Task: estimate the r2SCAN meta-GGA result for intermetallic SrZrCu<sub>2</sub> [P4/mmm, No. 123].
Answer: basal-plane ρλ 10.30 10⁻¹⁶ Ω m² and product of resistivity and electron mean free path along the c direction 35.94 10⁻¹⁶ Ω m²

Task: estimate the r2SCAN meta-GGA result for niobium digermanide [I4/mmm, No. 139].
Answer: basal-plane ρλ 12.61 10⁻¹⁶ Ω m² and product of resistivity and electron mean free path along the c direction 17.75 10⁻¹⁶ Ω m²

Task: estimate the DFT (PBEsol) result for intermetallic Sc<sub>3</sub>Au<sub>2</sub>Cu [P4/mmm, No. 123].
Answer: basal-plane ρλ 9.280 10⁻¹⁶ Ω m², product of resistivity and electron mean free path along the c direction 14.05 10⁻¹⁶ Ω m², Hill-averaged Poisson ratio 0.333, longitudinal wave velocity of the polycrystalline aggregate 4.275 km/s, transverse sound velocity v<sub>t</sub> of the polycrystalline aggregate 2.137 km/s and θ<sub>D</sub> from elastic constants 271.7 K

Q: What does optB88-vdW give for WC-type ruthenium monoboride?
A: The basal-plane ρλ is 8.059 10⁻¹⁶ Ω m² and the product of resistivity and electron mean free path along the c direction is 25.22 10⁻¹⁶ Ω m².

Task: estimate the r2SCAN meta-GGA result for intermetallic TaRuNiCu [I-4m2, No. 119].
Answer: basal-plane ρλ 14.01 10⁻¹⁶ Ω m² and product of resistivity and electron mean free path along the c direction 6.936 10⁻¹⁶ Ω m²

Q: What does r2SCAN meta-GGA give for intermetallic TiNbIn [I4mm, No. 107]?
A: The basal-plane ρλ is 9.314 10⁻¹⁶ Ω m² and the product of resistivity and electron mean free path along the c direction is 19.77 10⁻¹⁶ Ω m².

Task: estimate the DFT (PBEsol) result for intermetallic TiPt<sub>3</sub> [I4/mmm, No. 139] (on the lattice of TiAl3).
Answer: basal-plane ρλ 13.40 10⁻¹⁶ Ω m² and product of resistivity and electron mean free path along the c direction 12.61 10⁻¹⁶ Ω m²

Q: What does DFT (PBEsol) give for barium metal [Im-3m, No. 229] (-3% biaxial strain in the (001) plane)?
A: The basal-plane ρλ is 23.37 10⁻¹⁶ Ω m², the product of resistivity and electron mean free path along the c direction is 21.62 10⁻¹⁶ Ω m², the energy relative to the unstrained structure is 3.421 meV/atom and the mean in-plane normal stress in the tension-positive convention is -0.308 GPa.